Simulation summary

formula	space group	case	theory	remark	result
beta-Cr2N	P-31m	Mn substituting for Cr, 1 in 18	GGA-PBEsol	-	mean density of states in a window of roughly ±0.4 eV centred on EF 1.056 states/eV per atom; spin polarization ratio near the Fermi energy -0.22 %; M_tot per cell 0.826 μB; largest single-site spin moment (m_max) 1.222 μB
RuO2	Pa-3	Al substituting for Ru, 1 in 8	GGA-PBEsol	-	mean density of states in a window of roughly ±0.4 eV centred on EF 0.554 states/eV per atom
ordered TaW0.25Mo0.75	No. 47	neutral tantalum vacancy defect (next to 4 Mo and 4 W), calculated in a cell of 32 atoms	v2-sregTM	-	mean density of states in a window of roughly ±0.4 eV centred on EF 0.823 states/eV per atom
ordered LaAu2ZnAl0.5Ga0.5	No. 21	-	r²SCAN	-	mean density of states in a window of roughly ±0.4 eV centred on EF 0.580 states/eV per atom; E_mix (ref. LaAu2ZnAl and LaAu2ZnGa, both I-4m2) -1.961 meV per atom
NaCl-type GaTe	-	sulfur substituting for tellurium, substitution level 1/27	GGA-PBEsol	doubtful	mean density of states in a window of roughly ±0.4 eV centred on EF 0.447 states/eV per atom
ordered W0.5Mo0.5Al	No. 99	neutral tungsten vacancy defect, calculated in a cell of 32 atoms	HSE	-	mean density of states in a window of roughly ±0.4 eV centred on EF 0.370 states/eV per atom
Nb8N (niobium nitride)	No. 136	fluorine substituting for nitrogen, substitution level 1/4	HISS	-	mean density of states in a window of roughly ±0.4 eV centred on EF 0.642 states/eV per atom
Nb3WMo4 intermetallic	No. 123	tantalum substituting for molybdenum (8-fold site), with 25% tantalum	r²SCAN+SOC	-	mean density of states in a window of roughly ±0.4 eV centred on EF 0.703 states/eV per atom